First-principles data

Within r2SCAN, Lu₃Sc₃In₂O in Fmm2 is found to have a calculated band gap of 0.00 eV.
Sc₃GaO in Cmcm was studied in HISS, where its calculated band gap equals 0.00 eV.
The (100) surface of Y4SiGeS2 in I-4m2 (11.3 Å film) was studied in HSE06, where its calculated band gap equals 0.00 eV.
NiSn₃ in P6₃/m was studied in HSE03, where its calculated band gap equals 0.00 eV.